formula	symmetry	method	remark	result
YPdCuGa2	I-4m2	r2SCAN	-	B0 107 GPa
LiCa2Ge3	Pnnm	r2SCAN	-	imaginary part of the interband dielectric function at 3 eV 13; imaginary part of the interband dielectric function at 5 eV 8.1
ZnAl5	Cmmm, no. 65	r2SCAN	-	volume 15.7 Å³/atom
Cs3IBr	P21/m, no. 11	r²SCAN+rVV10	-	interstitial electron count per f.u. 0.23
La2NiPdC	P4/mmm	r2SCAN	metallic, and in good metals electrons carry most of the heat	B/G 2.63; longitudinal sound velocity 4.47 km s⁻¹; S-wave velocity VS 2.24 km s⁻¹; vm 2.52 km s⁻¹; Debye temperature 274 K; minimum phonon thermal conductivity 0.66 W m-1 K-1
C6H10ClN3	C2/c	r²SCAN+rVV10	-	per-atom electron population of the occupied Cl(3p) states 5.7; centre of gravity of the occupied Cl 3p states with respect to the top of the valence band -0.52 eV
Ba2UNpS6	P21/c	r²SCAN+rVV10	-	effective density of states for holes at T = 300 K 7.7e+19 cm⁻³; ΔE to next VB (same spin) 0.00 eV; separation of the valence-band edges of the two spin channels 1.51 eV
Hf4GaP	I422	r2SCAN	-	N(EF) 0.39 per eV per atom
Fe3CoGa	Cm, no. 8	r2SCAN	-	minimum Fe–Co interatomic distance 2.37 angstrom; minimum Fe–Fe interatomic distance 2.40 angstrom; minimum Co–Ga interatomic distance 2.45 angstrom; minimum Fe–Ga interatomic distance 2.46 angstrom
Mn3NiPd4	Fmmm	r2SCAN	-	logarithmic volume derivative of the magnetic moment 0.46; K 148 GPa
Cu2O	Fd-3m	r2SCAN	-	ΔE(VB1–VB2) 0.00 eV
Sr2Mn2CuAs2O2	I-4m2, no. 119	r2SCAN	-	Sr 4d PDOS at EF (states/eV/Sr atom) 0.052; Mn 3d PDOS at EF (states/eV/Mn atom) 0.17; Cu 3d PDOS at EF (states/eV/Cu atom) 0.099; As 4s PDOS at EF (states/eV/As atom) 0.006; As 4p PDOS at EF (states/eV/As atom) 0.25; O 2p PDOS at EF (states/eV/O atom) 0.065
Ni2Mn3V(PO4)6	P1, no. 1	r²SCAN+U	-	vanadium site moment -0.81 μ_B
Sc6Ir5Ag	Immm, no. 71	r2SCAN	-	imaginary part of the interband dielectric function at 3 eV 7.2; imaginary part of the interband dielectric function at 5 eV 15
Ta2V3Al	R-3m, no. 166	r2SCAN	-	mean imaginary part of the interband dielectric function from 800 to 2500 nm 53
C10H9N3O4	P-1	r²SCAN+rVV10	-	minimum H–N interatomic distance 1.04 angstrom; minimum C–H interatomic distance 1.07 angstrom; minimum O–N interatomic distance 1.23 angstrom; minimum C–O interatomic distance 1.26 angstrom; minimum C–C interatomic distance 1.36 angstrom
AuZnSb	F-43m	HSE06	-	computed bandgap 0.00 eV
C7H6AgF3N2O2	P-1	r²SCAN+rVV10	-	elastic constant C11 29.8 GPa; elastic constant C12 19.9 GPa; elastic constant C13 15.7 GPa; elastic constant C22 33.0 GPa; elastic constant C23 14.0 GPa; elastic constant C33 28.6 GPa
Y2Pt4P3	I-4m2, no. 119	r2SCAN	-	B0 161 GPa
Na2MnRh2S6	C2/m	r2SCAN	-	elastic constant C11 144 GPa; elastic constant C12 43.1 GPa; elastic constant C13 27.1 GPa; elastic constant C22 135 GPa; elastic constant C23 27.4 GPa; elastic constant C33 60.3 GPa
TaNb2Mo2	Cmcm, no. 63	r2SCAN	-	spectral width of the hyperbolic regime 0.00 eV; mean imaginary part of the interband dielectric function from 800 to 2500 nm 34
Mg6NbGa12	R-3, no. 148	r2SCAN	-	EFG Vzz (Mg) 0.34 ×10²¹ V/m²; quadrupole asymmetry parameter for magnesium 0.84; Mg quadrupolar coupling constant CQ (absolute value) 1.63 MHz; highest ν_NQR(Mg) 0.443 MHz; EFG Vzz (Nb) -2.02 ×10²¹ V/m²; quadrupole asymmetry parameter for niobium 0.00
Fe7Si4O16	P21/c, no. 14	r²SCAN+U	-	E_form -2.25 eV/atom
CsAg2YCl6	R3, no. 146	r²SCAN+rVV10	-	ab-plane effective electron mass 0.44 m0; electron effective mass along c 0.42 m0